When La6PdSb2 (P-62m) is calculated with r²SCAN+rVV10, the mean La Bader volume is 28.5 Å3, the mean Pd Bader volume is 31.7 Å3 and the mean Sb Bader volume is 39.9 Å3.
When Ag3IrF7 (Cm) is calculated with r²SCAN, the K/G is 5.36, the longitudinal sound velocity is 2.82 km/s, the transverse sound velocity is 1.09 km/s, the mean acoustic wave velocity is 1.24 km/s, the TD is 151 K and the amorphous limit of the lattice thermal conductivity is 0.47 W m⁻¹ K⁻¹.
When LaMn2GeN (Cmcm) is calculated with r²SCAN, the enthalpy of formation is -0.89 eV atom⁻¹.
When CeFeCl6 (C2/m) is calculated with r²SCAN+U+rVV10, the volume is 25.8 A^3/atom.